{"formula": "tetragonal Ti4Fe2N3", "sg": "#123", "xc": "DFT-PBEsol", "compression modulus [GPa]": 269}
{"formula": "monoclinic Cd3Cs2S6", "sg": "#15", "xc": "r²SCAN+rVV10", "compression modulus [GPa]": 24}
{"formula": "hexagonal Ni7Fe", "sg": "#187", "xc": "DFT-r2SCAN", "compression modulus [GPa]": 214}
{"formula": "Ti3CrCo4Si4", "sg": "P-62m", "xc": "DFT-r2SCAN", "compression modulus [GPa]": 177}